Simulation summary

Formula, Symmetry, Method, Remark, Result
polarite (BiPd), -, revPBE, doubtful: it includes the strain energy of another functional's geometry, ΔH_f -0.27 eV per atom
cobalt(II) telluride, "P63/mmc, hexagonal", DFT-r2SCAN, -, N(E) within ~0.2 eV of E_F 0.705 states/eV per atom; mean Fermi speed 3.569 10⁵ m/s